Calculated properties

## Nb7B4C4 (Immm, orthorhombic), structure optimized with r2SCAN, axes chosen so that c > b > a
r²SCAN + Boltzmann transport with a constant mean free path results
remark: this method missed its lab check; so anisotropic that a polycrystal's value can lie far from the mean
apparent carrier density from the size of the mean Hall coefficient at 295 K: 1.12 ×10²² cm⁻³
Hall mobility at 295 K per nm of mean free path: 2.78 cm²/(V s)